Calculated properties

Calculations on YCo2Ge2 (I4/mmm, #139) (under biaxial strain of -3% in the (001) plane) with DFT-PBEsol (remark: without LO-TO splitting) yield a highest-frequency Γ mode without LO–TO splitting of 335 1/cm. Calculations on CaC2N2Se2 (C2/c) with PET-OMat-S (machine-learned potential) yield a formation energy from the elements of -0.33 eV atom⁻¹.